Calculated properties

[r2SCAN] RuN2 [Pnnm], (101) surface: surface energy = 1.19 J/m^2
[r2SCAN] Ni8Pd3As4 [Fm-3m], (111) surface, no spin: surface energy = 1.48 J/m^2
[r2SCAN] SrPbLa8Si6O26(10-11) surface [P3]: surface energy = 1.14 J/m^2
[r2SCAN] Bi14Mo5O36(51-1) surface [C2]: surface energy = 0.46 J/m^2
[r2SCAN] Mg2ZrSn [P4/mmm], (111) surface: surface energy = 1.07 J/m^2
[PBEsol] Hf2Ni21B6 [Fm-3m], (111) surface, no spin: surface energy = 2.58 J/m^2
[r2SCAN] keatite (silicon(IV) oxide) [P4_32_12], (113) facet (remark: may be polar): surface energy = 1.90 J/m^2 [measured: SiO2 (amorphous): mean surface energy 0.259 J/m² (296 K, heat of solution)]
[r2SCAN] ZrTi2Ga5(114) surface [I4/mmm]: surface energy = 1.47 J/m^2
[r2SCAN] Dy3Ni3Ga8(011) surface [Immm], NSP calculation: surface energy = 1.39 J/m^2
[r2SCAN+rVV10] realgar (arsenic monosulfide) [P2_1/c], (011) facet: surface energy = 0.17 J/m^2
[r2SCAN+rVV10] AgZnInTe3 [C2221], (031) surface: surface energy = 0.44 J/m^2
[r2SCAN] kesterite copper magnesium tin sulfide(213) surface (remark: may be polar): surface energy = 0.59 J/m^2
[r2SCAN] Zr4NiZn [I422], (112) surface, no spin: surface energy = 1.72 J/m^2
[r2SCAN+rVV10] MnGeI4(100) surface [C2/m]: surface energy = 0.11 J/m^2
[r2SCAN] CrAl7(331) surface [Fm-3m]: surface energy = 1.15 J/m^2
[r2SCAN] base-centered orthorhombic (BCO) titanium nickelide(111) surface, NSP calculation: surface energy = 2.09 J/m^2
[r2SCAN] PrSc11Al12N24(010) surface [Pm]: surface energy = 1.58 J/m^2
[r2SCAN] Ti3GeC2(10-10) surface [P6_3/mmc]: surface energy = 2.00 J/m^2
[r2SCAN] ScAl3N4(31-3) surface [Cm]: surface energy = 1.93 J/m^2
[r2SCAN] HfCoGa(20-21) surface [P-62m]: surface energy = 2.13 J/m^2
[r2SCAN] Lu8Y7SbO24(11-20) surface [P-3m1]: surface energy = 1.24 J/m^2
[r2SCAN] ScGe [Fm-3m], (001) surface: surface energy = 0.85 J/m^2
[r2SCAN] TaW5(110) surface [Cmmm]: surface energy = 3.79 J/m^2
[r2SCAN] Nd3SbSe2(010) surface [Immm]: surface energy = 0.52 J/m^2